DFT results

| Crystal | Space group | Method | Result |
|---|---|---|---|
| Sr4CaNb3O12 | Im-3m | DFT-r2SCAN | average volume per atom 13.7 A^3/atom |
| Mg2NiGa6 | C2/m | DFT-r2SCAN | Drude plasma frequency 6.41 eV; root-mean-square Fermi velocity 8.96 ×10⁵ m/s; figure of merit ρ0λ 11.2 ×10⁻¹⁶ Ω m²; minimum plasma frequency 5.58 eV; maximum plasma frequency 6.99 eV; ρλ product along the best axis 9.80 ×10⁻¹⁶ Ω m² |